Computed values

short-circuited TiN(111)/Pca2_1-Hf0.5Zr0.5O2(001)/TiN(111) heterostructure with each electrode terminated by its Ti plane, 8 cation planes thick, ordered alloy, rock-salt TiN strained to fit the film, abrupt single-domain model, polarization counted from cubic fluorite, with Ru in place of the metal of the electrode's first plane at its top interface by PBEsol on r2SCAN+rVV10 geometries (remark: not checked against measurements; such voltages were far off in lab checks, mostly with the wrong sign) -> built-in voltage (ΦBn,top − ΦBn,bottom)/q at D = 0 1.08 V
ZrSi2 (Cmcm), Be migration by the vacancy mechanism, on Si's site, paired with a vacancy of Si, axes c < a < b, rich limits set by the pure elements or spontaneous vacancies, ignoring other compounds by RPBE on r2SCAN geometries (remark: the same calculation in r2SCAN missed its lab check; diffusion in real samples may be far faster) -> Q with thermal equilibrium vacancies (Zr-rich limit) 1.46 eV, Q with thermal equilibrium vacancies (Si-rich limit) 2.29 eV
fluorine-passivated Si(111) surface with one F per outermost Si atom, surface F atom (bonded to Si, and to Zr of the adsorbate; level with the adsorbate-free surface's top heavy atom) beside reacted ZrCl4 (split into Cl3FZr (with F from the slab, on F) and Cl (on Si)), coverage 0.87 per nm² by PBEsol ΔSCF on r2SCAN+rVV10 geometries (remark: its lab check passed, but had no case like this; an idealized termination; other products may be lower) -> F 1s binding energy (referenced to the vacuum level of the adsorbate-free surface, calibrated to one measured line) 692.29 eV
HN(CH3)2(ads) on Pt(111) by detailed balance with unit sticking on rev-vdW-DF2 (remark: this method missed its lab check on binding energies) -> log₁₀ of the desorption rate coefficient in s⁻¹ at 200 °C 2.1, log₁₀ of the desorption rate coefficient in s⁻¹ at 300 °C 4.7, log₁₀ of the desorption rate coefficient in s⁻¹ at 400 °C 6.5
gallium phosphide (GaP), Ga-site Ca (CaGa) by HSE06 (remark: not checked against measurements) -> highest stable charge state 1 e, lowest thermodynamically stable charge state -1 e
the aqueous conversion of [Cd(H3SiO4)(OH)(H2O)4] (distorted octahedral, singlet, ligand bound by 1 O, protonated at O ×3) to [Cd(H3SiO4)(OH)(H2O)3] (trigonal bipyramidal, singlet, ligand bound by 1 O, protonated at O ×3), balanced by liquid water; ligand, in any protonation state: silicate by ωB97M-V/SMD//B3LYP-D4 with no outer waters (remark: not checked against measurements) -> standard Gibbs energy change (ΔG°, 25 °C) -5.6 kJ mol⁻¹
Zr substituting for Al at the Σ5 (310)[001] symmetric tilt grain boundary in CsCl-type RhAl, one solute atom per 0.84 nm² by r²SCAN (remark: not checked against measurements) -> lowest segregation energy, referenced to a substitutional site in bulk RhAl (negative values favour segregation) -1.20 eV
Σ3 (111)[1-10] symmetric tilt grain boundary in L12 Al3Sc, pulled along its normal at 0 K with the lateral lattice held, 40-site bicrystal 5.8 Å across at its narrowest with boundaries 12 Å apart, 450 eV cutoff, strain counted from the clean bicrystal's length, tension positive by r²SCAN -> normal traction at 0% strain 0.2 GPa, normal traction at 3% strain 5.4 GPa, normal traction at 6% strain 9.2 GPa, normal traction at 9% strain 12.0 GPa, normal traction at 12% strain 13.8 GPa, normal traction at 15% strain 14.5 GPa